DFT results

Boltzmann equation in PET-MAD, on a structure that the potential relaxed and DFT didn't run on PtBe2S3 in P-4m2, no. 115, temperature: 300 finished: κC/(κP + κC) at 300 K (phonon BTE, ML potential) = 0.33 %, fraction of the scattering of heat-carrying phonons arising from four-phonon (4ph) processes at 300 K in a Boltzmann transport calculation with a machine learning interatomic potential (MLIP) = 5.5 %, phonon mean free path at 50% cumulative lattice thermal conductivity at 300 K (BTE, machine-learning potential) = 101.5 nm, MLIP lattice thermal conductivity in the a direction at 300 K from the phonon BTE = 52.50 W/(m·K), lattice contribution to the thermal conductivity along b at 300 K (Boltzmann transport, ML interatomic potential) = 52.50 W/(m·K), MLIP-based BTE lattice thermal conductivity along c at 300 K = 9.68 W/(m·K)
Boltzmann equation in PET-OMat, on a structure that the potential relaxed and DFT didn't run on DyAgCs4Te4 in Pban, no. 50, temperature: 300 finished: κC/(κP + κC) at 300 K (phonon BTE, ML potential) = 25.00 %, fraction of the scattering of heat-carrying phonons arising from four-phonon (4ph) processes at 300 K in a Boltzmann transport calculation with a machine learning interatomic potential (MLIP) = 15.0 %, phonon mean free path at 50% cumulative lattice thermal conductivity at 300 K (BTE, machine-learning potential) = 11.6 nm, MLIP lattice thermal conductivity in the a direction at 300 K from the phonon BTE = 0.30 W/(m·K), lattice contribution to the thermal conductivity along b at 300 K (Boltzmann transport, ML interatomic potential) = 0.22 W/(m·K), MLIP-based BTE lattice thermal conductivity along c at 300 K = 0.50 W/(m·K)
Boltzmann equation in PET-MAD, on a structure that the potential relaxed and DFT didn't run on In14O15 in Cm, no. 8, temperature: 300 finished: κC/(κP + κC) at 300 K (phonon BTE, ML potential) = 23.54 %, fraction of the scattering of heat-carrying phonons arising from four-phonon (4ph) processes at 300 K in a Boltzmann transport calculation with a machine learning interatomic potential (MLIP) = 16.6 %, phonon mean free path at 50% cumulative lattice thermal conductivity at 300 K (BTE, machine-learning potential) = 19.5 nm, MLIP lattice thermal conductivity in the a direction at 300 K from the phonon BTE = 3.77 W/(m·K), lattice contribution to the thermal conductivity along b at 300 K (Boltzmann transport, ML interatomic potential) = 1.37 W/(m·K), MLIP-based BTE lattice thermal conductivity along c at 300 K = 4.05 W/(m·K)
Boltzmann equation in PET-MAD, on a structure that the potential relaxed and DFT didn't run on ScBO3 in R-3c, no. 167, temperature: 300 finished: κC/(κP + κC) at 300 K (phonon BTE, ML potential) = 2.66 %, fraction of the scattering of heat-carrying phonons arising from four-phonon (4ph) processes at 300 K in a Boltzmann transport calculation with a machine learning interatomic potential (MLIP) = 6.1 %, phonon mean free path at 50% cumulative lattice thermal conductivity at 300 K (BTE, machine-learning potential) = 30.0 nm, MLIP lattice thermal conductivity in the a direction at 300 K from the phonon BTE = 16.08 W/(m·K), lattice contribution to the thermal conductivity along b at 300 K (Boltzmann transport, ML interatomic potential) = 16.08 W/(m·K), MLIP-based BTE lattice thermal conductivity along c at 300 K = 17.00 W/(m·K)
Boltzmann equation in PET-MAD, on a structure that the potential relaxed and DFT didn't run on Li2HgSnTe4 in I-42m, temperature: 300 finished: κC/(κP + κC) at 300 K (phonon BTE, ML potential) = 2.52 %, fraction of the scattering of heat-carrying phonons arising from four-phonon (4ph) processes at 300 K in a Boltzmann transport calculation with a machine learning interatomic potential (MLIP) = 25.5 %, phonon mean free path at 50% cumulative lattice thermal conductivity at 300 K (BTE, machine-learning potential) = 78.3 nm, MLIP lattice thermal conductivity in the a direction at 300 K from the phonon BTE = 2.22 W/(m·K), lattice contribution to the thermal conductivity along b at 300 K (Boltzmann transport, ML interatomic potential) = 2.22 W/(m·K), MLIP-based BTE lattice thermal conductivity along c at 300 K = 1.41 W/(m·K)
Boltzmann equation in PET-MAD, on a structure that the potential relaxed and DFT didn't run on InNiZrLi in F-43m, no. 216, temperature: 300 finished: κC/(κP + κC) at 300 K (phonon BTE, ML potential) = 2.79 %, fraction of the scattering of heat-carrying phonons arising from four-phonon (4ph) processes at 300 K in a Boltzmann transport calculation with a machine learning interatomic potential (MLIP) = 21.5 %, phonon mean free path at 50% cumulative lattice thermal conductivity at 300 K (BTE, machine-learning potential) = 13.6 nm, MLIP lattice thermal conductivity in the a direction at 300 K from the phonon BTE = 7.17 W/(m·K), lattice contribution to the thermal conductivity along b at 300 K (Boltzmann transport, ML interatomic potential) = 7.17 W/(m·K), MLIP-based BTE lattice thermal conductivity along c at 300 K = 7.17 W/(m·K)
Boltzmann equation in PET-MAD, on a structure that the potential relaxed and DFT didn't run on ordered ZnSe0.8S0.2 in I-4m2, no. 119, temperature: 300 finished: κC/(κP + κC) at 300 K (phonon BTE, ML potential) = 1.09 %, fraction of the scattering of heat-carrying phonons arising from four-phonon (4ph) processes at 300 K in a Boltzmann transport calculation with a machine learning interatomic potential (MLIP) = 13.3 %, phonon mean free path at 50% cumulative lattice thermal conductivity at 300 K (BTE, machine-learning potential) = 197.1 nm, MLIP lattice thermal conductivity in the a direction at 300 K from the phonon BTE = 16.70 W/(m·K), lattice contribution to the thermal conductivity along b at 300 K (Boltzmann transport, ML interatomic potential) = 16.70 W/(m·K), MLIP-based BTE lattice thermal conductivity along c at 300 K = 12.96 W/(m·K)
Boltzmann equation in PET-MAD, on a structure that the potential relaxed and DFT didn't run on zinc-blende CdTe in F-43m, temperature: 300 finished: κC/(κP + κC) at 300 K (phonon BTE, ML potential) = 2.12 %, fraction of the scattering of heat-carrying phonons arising from four-phonon (4ph) processes at 300 K in a Boltzmann transport calculation with a machine learning interatomic potential (MLIP) = 37.7 %, phonon mean free path at 50% cumulative lattice thermal conductivity at 300 K (BTE, machine-learning potential) = 174.6 nm, MLIP lattice thermal conductivity in the a direction at 300 K from the phonon BTE = 5.55 W/(m·K), lattice contribution to the thermal conductivity along b at 300 K (Boltzmann transport, ML interatomic potential) = 5.55 W/(m·K), MLIP-based BTE lattice thermal conductivity along c at 300 K = 5.55 W/(m·K) [experiment: thermal conductivity 6.3 W/(m K) (cubic, 300 K), thermal conductivity 5.85 W/(m K) (sphalerite, 300 K)]
Boltzmann equation in PET-MAD, on a structure that the potential relaxed and DFT didn't run on MgGeTeO6 in P42nm, temperature: 300 finished: κC/(κP + κC) at 300 K (phonon BTE, ML potential) = 1.32 %, fraction of the scattering of heat-carrying phonons arising from four-phonon (4ph) processes at 300 K in a Boltzmann transport calculation with a machine learning interatomic potential (MLIP) = 2.6 %, phonon mean free path at 50% cumulative lattice thermal conductivity at 300 K (BTE, machine-learning potential) = 89.9 nm, MLIP lattice thermal conductivity in the a direction at 300 K from the phonon BTE = 22.23 W/(m·K), lattice contribution to the thermal conductivity along b at 300 K (Boltzmann transport, ML interatomic potential) = 22.23 W/(m·K), MLIP-based BTE lattice thermal conductivity along c at 300 K = 27.66 W/(m·K)
Boltzmann equation in PET-OMat, on a structure that the potential relaxed and DFT didn't run on Fe2BaO4 in P21, no. 4, temperature: 300 finished: κC/(κP + κC) at 300 K (phonon BTE, ML potential) = 37.11 %, fraction of the scattering of heat-carrying phonons arising from four-phonon (4ph) processes at 300 K in a Boltzmann transport calculation with a machine learning interatomic potential (MLIP) = 15.0 %, phonon mean free path at 50% cumulative lattice thermal conductivity at 300 K (BTE, machine-learning potential) = 13.2 nm, MLIP lattice thermal conductivity in the a direction at 300 K from the phonon BTE = 1.19 W/(m·K), lattice contribution to the thermal conductivity along b at 300 K (Boltzmann transport, ML interatomic potential) = 1.06 W/(m·K), MLIP-based BTE lattice thermal conductivity along c at 300 K = 1.06 W/(m·K)
Boltzmann equation in PET-MAD, on a structure that the potential relaxed and DFT didn't run on ordered ZnSb1.5As0.5 in P21/c, no. 14, temperature: 300 finished: κC/(κP + κC) at 300 K (phonon BTE, ML potential) = 1.58 %, fraction of the scattering of heat-carrying phonons arising from four-phonon (4ph) processes at 300 K in a Boltzmann transport calculation with a machine learning interatomic potential (MLIP) = 8.8 %, phonon mean free path at 50% cumulative lattice thermal conductivity at 300 K (BTE, machine-learning potential) = 148.3 nm, MLIP lattice thermal conductivity in the a direction at 300 K from the phonon BTE = 5.92 W/(m·K), lattice contribution to the thermal conductivity along b at 300 K (Boltzmann transport, ML interatomic potential) = 6.10 W/(m·K), MLIP-based BTE lattice thermal conductivity along c at 300 K = 7.78 W/(m·K)
Boltzmann equation in PET-MAD, on a structure that the potential relaxed and DFT didn't run on Y3LaBaSi3O13 in P63, no. 173, temperature: 300 finished: κC/(κP + κC) at 300 K (phonon BTE, ML potential) = 28.18 %, fraction of the scattering of heat-carrying phonons arising from four-phonon (4ph) processes at 300 K in a Boltzmann transport calculation with a machine learning interatomic potential (MLIP) = 2.4 %, phonon mean free path at 50% cumulative lattice thermal conductivity at 300 K (BTE, machine-learning potential) = 13.7 nm, MLIP lattice thermal conductivity in the a direction at 300 K from the phonon BTE = 1.57 W/(m·K), lattice contribution to the thermal conductivity along b at 300 K (Boltzmann transport, ML interatomic potential) = 1.57 W/(m·K), MLIP-based BTE lattice thermal conductivity along c at 300 K = 2.16 W/(m·K)
Boltzmann equation in PET-MAD, on a structure that the potential relaxed and DFT didn't run on IrNbSi in F-43m, no. 216, temperature: 300 finished: κC/(κP + κC) at 300 K (phonon BTE, ML potential) = 0.27 %, fraction of the scattering of heat-carrying phonons arising from four-phonon (4ph) processes at 300 K in a Boltzmann transport calculation with a machine learning interatomic potential (MLIP) = 3.1 %, phonon mean free path at 50% cumulative lattice thermal conductivity at 300 K (BTE, machine-learning potential) = 203.4 nm, MLIP lattice thermal conductivity in the a direction at 300 K from the phonon BTE = 35.22 W/(m·K), lattice contribution to the thermal conductivity along b at 300 K (Boltzmann transport, ML interatomic potential) = 35.22 W/(m·K), MLIP-based BTE lattice thermal conductivity along c at 300 K = 35.22 W/(m·K)
Boltzmann equation in PET-MAD, on a structure that the potential relaxed and DFT didn't run on NaBeP in P63/mmc, temperature: 300 finished: κC/(κP + κC) at 300 K (phonon BTE, ML potential) = 1.00 %, fraction of the scattering of heat-carrying phonons arising from four-phonon (4ph) processes at 300 K in a Boltzmann transport calculation with a machine learning interatomic potential (MLIP) = 22.0 %, phonon mean free path at 50% cumulative lattice thermal conductivity at 300 K (BTE, machine-learning potential) = 21.9 nm, MLIP lattice thermal conductivity in the a direction at 300 K from the phonon BTE = 23.58 W/(m·K), lattice contribution to the thermal conductivity along b at 300 K (Boltzmann transport, ML interatomic potential) = 23.58 W/(m·K), MLIP-based BTE lattice thermal conductivity along c at 300 K = 5.95 W/(m·K)
Boltzmann equation in PET-MAD, on a structure that the potential relaxed and DFT didn't run on HfO2 in P42/mnm, no. 136, temperature: 300 finished: κC/(κP + κC) at 300 K (phonon BTE, ML potential) = 0.97 %, fraction of the scattering of heat-carrying phonons arising from four-phonon (4ph) processes at 300 K in a Boltzmann transport calculation with a machine learning interatomic potential (MLIP) = 4.6 %, phonon mean free path at 50% cumulative lattice thermal conductivity at 300 K (BTE, machine-learning potential) = 41.3 nm, MLIP lattice thermal conductivity in the a direction at 300 K from the phonon BTE = 21.96 W/(m·K), lattice contribution to the thermal conductivity along b at 300 K (Boltzmann transport, ML interatomic potential) = 21.96 W/(m·K), MLIP-based BTE lattice thermal conductivity along c at 300 K = 31.18 W/(m·K) [experiment: HfO2 (phase not stated): thermal conductivity 1.7 W/(m K), thermal conductivity 1.7 W/(m K) (typical insulator ceramic)]
Boltzmann equation in PET-OMat, on a structure that the potential relaxed and DFT didn't run on KGe2VO6 in Cmc21, no. 36, temperature: 300 finished: κC/(κP + κC) at 300 K (phonon BTE, ML potential) = 8.51 %, fraction of the scattering of heat-carrying phonons arising from four-phonon (4ph) processes at 300 K in a Boltzmann transport calculation with a machine learning interatomic potential (MLIP) = 6.1 %, phonon mean free path at 50% cumulative lattice thermal conductivity at 300 K (BTE, machine-learning potential) = 10.4 nm, MLIP lattice thermal conductivity in the a direction at 300 K from the phonon BTE = 7.55 W/(m·K), lattice contribution to the thermal conductivity along b at 300 K (Boltzmann transport, ML interatomic potential) = 6.58 W/(m·K), MLIP-based BTE lattice thermal conductivity along c at 300 K = 0.57 W/(m·K)